First-principles data

Calculations on the neutral Al_{Sb} defect in Al2AsSb (space group R3m) (28-atom cell, from the pure elements) with MACE-MPA-0 (machine-learned potential) yield a formation energy of 1.65 eV.
With PET-MAD-S 1.6+D3(BJ) (machine-learned potential), we obtain for the neutral Se_{i} defect in ScCu3Se3 (space group R-3) (28-atom cell, from the pure elements) a formation energy of 1.97 eV.
With PET-MAD-S 1.6 (machine-learned potential), we obtain for the neutral Mo_{i} defect in MoReS2Se2 (space group P1) (24-atom cell, from the pure elements) (remark: doubtful: it includes the strain energy of another functional's geometry) a formation energy of 2.35 eV.
Calculations on the neutral Mg_{Zn} defect in MgZnO2 (space group R-3m) (under -1.5% of biaxial strain in the (0001) plane ({111} on the underlying cubic axes), 28-atom cell, from the pure elements) with AM05 yield a formation energy of -2.88 eV.